{"compound": "SrHfO3", "space_group": "No. 127", "method": "MACE-MPA-0+D3(BJ) (machine-learned potential)", "energy relative to the Cmcm phase [meV/atom]": 9.14}
{"compound": "HfSi2", "space_group": "No. 191", "method": "GGA-PBE", "remark": "doubtful: it includes the strain energy of another functional's geometry", "energy relative to the Cmcm phase [meV/atom]": 407.1}
{"compound": "cubic perovskite CaTiO3", "system": "Pm-3m starting model", "method": "GGA-PBEsol", "remark": "doubtful: it includes the strain energy of another functional's geometry", "energy relative to the Cmcm phase [meV/atom]": 58.50}
{"compound": "Co2FeAl", "space_group": "No. 65", "method": "PBE+D2", "remark": "doubtful: it includes the strain energy of another functional's geometry", "energy relative to the Cmcm phase [meV/atom]": 13.25}
{"compound": "MgTi2O5", "space_group": "No. 36", "method": "r²SCAN", "remark": "doubtful: it includes the strain energy of another functional's geometry", "energy relative to the Cmcm phase [meV/atom]": 22.93}
{"compound": "B3 AgCl", "method": "PET-OMat-S (machine-learned potential)", "energy relative to the Cmcm phase [meV/atom]": -57.83}
{"compound": "NaOH", "space_group": "No. 57", "method": "GGA-PBE", "energy relative to the Cmcm phase [meV/atom]": 7.51}
{"compound": "rock salt SnTe", "method": "MACE-MPA-0 (machine-learned potential)", "remark": "doubtful: it includes the strain energy of another functional's geometry", "energy relative to the Cmcm phase [meV/atom]": -41.26}
{"compound": "MoO3-II", "space_group": "P21/m", "method": "r²SCAN", "remark": "doubtful: it includes the strain energy of another functional's geometry", "energy relative to the Cmcm phase [meV/atom]": -20.17}
{"compound": "BaCuO2", "space_group": "No. 51", "method": "LDA+U", "remark": "doubtful: it includes the strain energy of another functional's geometry", "energy relative to the Cmcm phase [meV/atom]": 70.07}
{"compound": "YSi", "space_group": "No. 225", "method": "LDA (VWN)", "remark": "doubtful: it includes the strain energy of another functional's geometry", "energy relative to the Cmcm phase [meV/atom]": 425.9}
{"compound": "Ag2S", "space_group": "No. 11", "method": "PBE+D3", "remark": "doubtful: it relaxed to a cell whose proportions differ from the given one's by over 8%", "energy relative to the Cmcm phase [meV/atom]": 0.51}